PBE gives K3RbF4 (Cmmm) a Hill-averaged shear modulus GH of 15.60 GPa and a VRH Young's modulus of 39.47 GPa.
PBE predicts that Fe (iron) (Fm-3m) has a DOS near EF (about ±0.2 eV) of 1.734 states/eV per atom and a mean Fermi velocity ⟨vF⟩ of 3.550 10⁵ m/s.
PBE predicts that CaC2-type barium carbide has an average volume per atom of 23.3 Å3/atom.
PBEsol gives MnFeCo2 (P4mm) (-0.5% uniaxial strain parallel to [100]) (remark: doubtful) an average volume per atom of 10.2 Å3/atom.
r2SCAN predicts that WMo (Cmme) (+2% equibiaxial strain in (100)) has an average volume per atom of 16.2 Å3/atom.
PBE predicts that Al3As2PO12 (C2) (+1.6% uniaxial strain parallel to [001]) has an average volume per atom of 14.4 Å3/atom.
vdW-DF-cx predicts that ZrVSiGe (Pmm2) (-1.2% equibiaxial strain in (001)) has a DOS near EF (about ±0.2 eV) of 0.864 states/eV per atom, an energy relative to the unstrained structure of 3.411 meV/atom and a mean in-plane stress σ∥ (positive = tensile) of -2.697 GPa.
PBEsol gives C11b molybdenum digermanide (at 3 gigapascals) a softest optical mode frequency at q = 0 (negative if unstable) of 200.7 cm^-1.
WC predicts that TiNbV2N4 (P3m1) (-4.5% biaxial strain in the (0001) plane, other dimensions held) has a theoretical band-gap energy of 0.00 eV.
WC predicts that Fe2CoNi5 (Pmmm) (-1.6% equibiaxial strain in (100)) has a DOS near EF (about ±0.2 eV) of 0.642 states/eV per atom, a spin polarization P close to the Fermi level of -55.49 % and a highest spin magnetic moment among all atomic sites of 2.729 Bohr magnetons.
r2SCAN gives SbGaP2 (P3m1) (at 6 gigapascals) a theoretical band-gap energy of 0.00 eV.
rSCAN gives a 2D slab of Re2S3Se (remark: doubtful) a vacuum work function of 4.93 eV.
PBE+D3(BJ) predicts that In2O2ClBr (Pmm2) (shear strain of +2.25% between the [100] and [001] directions) has a softest optical mode frequency at q = 0 (negative if unstable) of 52.12 cm^-1 and an average ε∞ of 3.946.
PBEsol predicts that PtPdGeSi (Pm) (+3% biaxial strain in the (010) plane, other dimensions held) has an average nearest-neighbour interatomic distance of 2.488 Å, a shortest Pd–X distance (X in the first shell) of 2.470 Å and a longest center-to-vertex distance in the Pd coordination polyhedron of 3.138 Å.
PBEsol predicts that Fe2CoNi3B6 (Amm2) (-0.75% biaxial strain in the (010) plane) has a longest center-to-vertex distance in the Co coordination polyhedron of 2.129 Å and a strain component in the direction normal to (010) of 0.959 %.
PBEsol predicts that In2GeSiO7 (Cm) (+2% equibiaxial strain in (010)) has an a-axis length of 6.721 Å, a lattice constant b of 8.565 Å, a unit cell dimension c of 4.943 Å, a calculated density of 5.278 g cm⁻³, an average nearest-neighbour interatomic distance of 1.767 Å and a shortest O–X distance (X in the first shell) of 1.621 Å.
HSE06 gives diamond (carbon) a theoretical band-gap energy of 5.36 eV. Experiment gives C (Fd-3m) a band gap of 5.6 eV (diamond, 0 K).
PBEsol gives a 2D slab of V3S2Se4 a theoretical band-gap energy of 0.00 eV.
r2SCAN gives CsCu4S3 (P4/mmm) a calculated density of 5.320 g cm⁻³, an average nearest-neighbour interatomic distance of 2.473 Å, an a-axis length of 3.942 Å, a unit cell dimension c of 9.706 Å and a mean bond length between the Cs site and its 20 nearest neighbours of 3.794 Å. As measured, CsCu4S3 (P4/mmm) has a = 3.975, c = 9.689 Å.
PBE+D3(BJ) predicts that AlB5Sb6 (P-62m) has a ΔEf of 0.88 eV atom⁻¹.
SevenNet-l3i5 (machine-learned potential) predicts that HfZrTi2O8 (I-4m2) has a ΔEf of -3.16 eV atom⁻¹.
optB88-vdW predicts that Ta2Nb2AsP3 (Cm) has an average volume per atom of 16.6 Å3/atom.
MACE-MPA-0 (machine-learned potential) gives Pb4SnSe5 (R-3m) an average volume per atom of 29.7 Å3/atom.
PBE+D3(BJ) predicts that Cd4S3Se (P3m1) has a theoretical direct band gap of 0.670 eV.